1. bond scission of adsorbed BI2 that gives BI* and I* on copper (111): harmonic transition-state theory on RPBE//rev-vdW-DF2 (remark: no saddle, as the path falls straight to the products) log10 of the forward rate constant in s⁻¹ (200 °C) 12.2, log10 of the forward rate constant in s⁻¹ (300 °C) 12.2, log10 of the forward rate constant in s⁻¹ (400 °C) 12.2, log10 of the backward rate constant in s⁻¹ (300 °C, per site at unit coverages) 5.9